First-principles data

compound  case  method  remark  result
a-In-Zn-O (cation ratio In:Zn = 2:1)  O atom (bonded to 3 In; 3.14 Å from the defect) at interstitial H (charge +1; as a hydroxyl; nearest metals Zn at 2.3 Å, Zn at 2.4 Å, In at 2.7 Å, Zn at 2.9 Å and In at 2.9 Å)  HSE06 on r2SCAN geometries  such values missed their lab check; a learned potential made the glass  C_Q(¹⁷O) 4.87 MHz
amorphous 3:1:1 indium-gallium-zinc oxide  O atom (bonded to 3 In and 1 Zn at 2.00 to 2.28 Å), melt-quench model no. 5, without defects  DFT-r2SCAN  such values missed their lab check; a learned potential made the glass  C_Q(¹⁷O) -1.42 MHz; quadrupolar asymmetry parameter ηQ 0.51
amorphous Ga-Zn oxide (Ga:Zn = 5:1)  O atom (bonded to 3 Ga at 1.86 to 1.91 Å), defect-free, quenched sample 4  DFT-r2SCAN  such values missed their lab check; a learned potential made the glass  C_Q(¹⁷O) 5.43 MHz; quadrupolar asymmetry parameter ηQ 0.30
amorphous Ga-Zn oxide (Ga:Zn = 1:2)  O atom (bonded to 1 Ga and 2 Zn at 1.83 to 1.96 Å), defect-free, quenched sample 3  HSE06 on r2SCAN geometries  such values missed their lab check; a learned potential made the glass  C_Q(¹⁷O) 4.55 MHz
a-In-Zn-O (cation ratio In:Zn = 1:2)  O atom (bonded to 2 In and 2 Zn at 1.97 to 2.25 Å) (the higher in coupling of 2 such), melt-quench model no. 4, without defects  HSE06 on r2SCAN geometries  such values missed their lab check; a learned potential made the glass  C_Q(¹⁷O) -3.36 MHz
amorphous In-Zn oxide (In:Zn = 1:5)  O atom (bonded to 1 In and 3 Zn; 3.19 Å from the defect) at an O vacancy (charge 0; the missing O was bonded to 2 In and 2 Zn; nearest metals Zn at 1.7 Å, In at 1.9 Å, In at 2.3 Å, Zn at 2.3 Å and Zn at 2.9 Å)  DFT-r2SCAN  such values missed their lab check; a learned potential made the glass; it may ionize in a larger cell  C_Q(¹⁷O) -2.21 MHz; quadrupolar asymmetry parameter ηQ 0.78
amorphous 2:3:1 indium-gallium-zinc oxide  O atom (bonded to 2 In and 1 Ga; 3.92 Å from the defect) at interstitial H (charge -1; as a hydroxyl; nearest metals Ga at 2.4 Å, Zn at 2.6 Å, In at 2.8 Å, Ga at 3.0 Å and Ga at 3.1 Å)  DFT-r2SCAN  such values missed their lab check; a learned potential made the glass; metals trap two of the electrons, and in HSE06 such forms are almost never as stable as charge +1; includes a lasting rearrangement of the glass  C_Q(¹⁷O) 5.98 MHz; quadrupolar asymmetry parameter ηQ 0.10
amorphous 3:2:1 indium-gallium-zinc oxide  O atom (bonded to 2 In and 1 Ga; 3.27 Å from the defect) at an O vacancy (charge 0; the missing O was bonded to 2 In, 1 Ga and 1 Zn; nearest metals Zn at 1.5 Å, Ga at 1.7 Å, In at 2.2 Å, In at 2.7 Å and In at 3.2 Å)  DFT-r2SCAN  such values missed their lab check; a learned potential made the glass  C_Q(¹⁷O) 3.89 MHz; quadrupolar asymmetry parameter ηQ 0.49
amorphous 1:4:1 indium-gallium-zinc oxide  O atom (bonded to 2 In and 2 Ga at 1.91 to 2.31 Å), melt-quench model no. 4, without defects  DFT-r2SCAN  such values missed their lab check; a learned potential made the glass  C_Q(¹⁷O) -2.18 MHz; quadrupolar asymmetry parameter ηQ 0.75
amorphous Ga-Zn oxide (Ga:Zn = 1:5)  O atom (bonded to 1 Ga and 2 Zn; 3.64 Å from the defect) at interstitial H (charge -1; as H on metal; nearest metals Zn at 1.7 Å, Zn at 1.7 Å, Ga at 2.9 Å, Zn at 3.2 Å and Zn at 3.2 Å)  LAK on r2SCAN geometries  such values missed their lab check; a learned potential made the glass; usually not the lowest form at this charge  C_Q(¹⁷O) 4.33 MHz
a-In-Ga-O (cation ratio In:Ga = 1:5)  O atom (bonded to 1 In and 2 Ga at 1.81 to 2.11 Å), melt-quench model no. 3, without defects  DFT-r2SCAN  such values missed their lab check; a learned potential made the glass  C_Q(¹⁷O) 5.02 MHz; quadrupolar asymmetry parameter ηQ 0.59
amorphous 2:1:3 indium-gallium-zinc oxide  O atom (bonded to 3 In and 1 Zn; 2.84 Å from the defect) at an O vacancy holding one H (charge -1; as H on metal; the missing O was bonded to 2 In and 2 Zn; nearest metals In at 2.2 Å, In at 2.3 Å, Zn at 2.4 Å, Ga at 2.9 Å and Zn at 3.0 Å)  HSE06 on r2SCAN geometries  such values missed their lab check; a learned potential made the glass; it may ionize in a larger cell; metals trap two of the electrons, and in HSE06 such forms are almost never as stable as charge +1  C_Q(¹⁷O) -2.11 MHz
amorphous Ga2O3  O atom (bonded to 3 Ga at 1.90 to 1.92 Å), defect-free, quenched sample 8  HSE06 on r2SCAN geometries  such values missed their lab check; a learned potential made the glass  C_Q(¹⁷O) 6.23 MHz
a-In-Ga-O (cation ratio In:Ga = 3:1)  O atom (bonded to 4 In; 2.66 Å from the defect) at an O vacancy holding one H (charge +1; as H on metal; the missing O was bonded to 4 In; nearest metals In at 1.9 Å, In at 2.3 Å, In at 2.6 Å, In at 2.8 Å and In at 3.3 Å)  DFT-r2SCAN  such values missed their lab check; a learned potential made the glass; the sign means little, as η is near 1  C_Q(¹⁷O) 0.95 MHz; quadrupolar asymmetry parameter ηQ 0.96
amorphous 4:1:1 indium-gallium-zinc oxide  O atom (bonded to 3 In and 1 Ga; 3.15 Å from the defect) at an O vacancy (charge 0; the missing O was bonded to 4 In; nearest metals In at 1.8 Å, In at 2.1 Å, In at 2.2 Å, In at 2.8 Å and In at 3.5 Å)  LAK on r2SCAN geometries  such values missed their lab check; a learned potential made the glass; includes a lasting rearrangement of the glass  C_Q(¹⁷O) -4.01 MHz
a-In-Zn-O (cation ratio In:Zn = 1:3)  O atom (bonded to 4 Zn; 3.40 Å from the defect) at an O vacancy (charge +2; the missing O was bonded to 4 Zn; nearest metals Zn at 1.9 Å, Zn at 2.1 Å, Zn at 2.4 Å, Zn at 2.9 Å and Zn at 2.9 Å)  DFT-r2SCAN  such values missed their lab check; a learned potential made the glass  C_Q(¹⁷O) 1.84 MHz; quadrupolar asymmetry parameter ηQ 0.32
a-In-Ga-O (cation ratio In:Ga = 2:1)  O atom (bonded to 4 In; to 3 In without the defect; 2.67 Å from the defect) at an O vacancy holding two H (charge 0; as two H on metals; the missing O was bonded to 2 In and 1 Ga; nearest metals Ga at 1.9 Å, In at 2.0 Å, In at 2.1 Å, In at 3.4 Å and In at 3.8 Å)  HSE06 on r2SCAN geometries  such values missed their lab check; a learned potential made the glass; the structure isn't a minimum in HSE06; includes a lasting rearrangement of the glass  C_Q(¹⁷O) 2.59 MHz
amorphous 1:1:2 indium-gallium-zinc oxide  O atom (bonded to 1 In, 2 Ga and 1 Zn at 1.86 to 2.33 Å), melt-quench model no. 7, without defects  DFT-r2SCAN  such values missed their lab check; a learned potential made the glass  C_Q(¹⁷O) 3.14 MHz; quadrupolar asymmetry parameter ηQ 0.64
In₂O₃ in the amorphous state  O atom (bonded to 4 In; 2.55 Å from the defect) at interstitial H (charge -1; as H on metal; nearest metals In at 1.7 Å, In at 2.2 Å, In at 2.6 Å, In at 2.8 Å and In at 2.9 Å)  DFT-r2SCAN  such values missed their lab check; a learned potential made the glass; usually not the lowest form at this charge  C_Q(¹⁷O) -1.60 MHz; quadrupolar asymmetry parameter ηQ 0.30
a-In-Ga-O (cation ratio In:Ga = 1:1)  O atom (bonded to 3 In and 1 Ga; 3.83 Å from the defect) at two interstitial H from a split H2 (charge 0; as one H on metal and a hydroxyl; the metals nearest to either H are In at 1.8 Å, Ga at 2.3 Å, In at 2.7 Å, In at 2.7 Å and In at 2.8 Å)  DFT-r2SCAN  such values missed their lab check; a learned potential made the glass  C_Q(¹⁷O) -2.55 MHz; quadrupolar asymmetry parameter ηQ 0.76
a-In-Zn-O (cation ratio In:Zn = 5:1)  O atom (bonded to 3 In and 1 Zn; 3.03 Å from the defect) at an O vacancy (charge +2; the missing O was bonded to 3 In and 1 Zn; nearest metals Zn at 1.3 Å, In at 2.3 Å, In at 2.4 Å, In at 2.9 Å and Zn at 3.2 Å)  LAK on r2SCAN geometries  such values missed their lab check; a learned potential made the glass; includes a lasting rearrangement of the glass  C_Q(¹⁷O) -1.41 MHz
a-InGaZnO₄ (low density, 4.75 g/cc)  O atom (bonded to 3 In and 1 Ga; 3.66 Å from the defect) at two interstitial H from a split H2 (charge 0; as one H on metal and a hydroxyl; the metals nearest to either H are Zn at 1.9 Å, In at 1.9 Å, Ga at 2.4 Å, In at 2.5 Å and Zn at 3.2 Å)  LAK on r2SCAN geometries  such values missed their lab check; a learned potential made the glass  C_Q(¹⁷O) -2.43 MHz
a-In-Ga-O (cation ratio In:Ga = 1:2)  O atom (bonded to 1 In and 2 Ga at 1.82 to 2.17 Å), melt-quench model no. 8, without defects  DFT-r2SCAN  such values missed their lab check; a learned potential made the glass  C_Q(¹⁷O) 6.13 MHz; quadrupolar asymmetry parameter ηQ 0.03
a-Ga-Zn-O (cation ratio Ga:Zn = 1:1)  O atom (of a hydroxyl; neighbours Zn at 1.92 Å (which has 4 O), Zn at 2.11 Å (4 O), Zn at 2.21 Å (4 O); H at 0.976 Å; 0.98 Å from the defect) at interstitial H (charge +1; as a hydroxyl; nearest metals Zn at 2.4 Å, Zn at 2.4 Å, Zn at 2.4 Å, Zn at 2.7 Å and Ga at 2.7 Å)  LAK on r2SCAN geometries  such values missed their lab check; a learned potential made the glass  C_Q(¹⁷O) -6.32 MHz; quadrupolar asymmetry parameter ηQ 0.65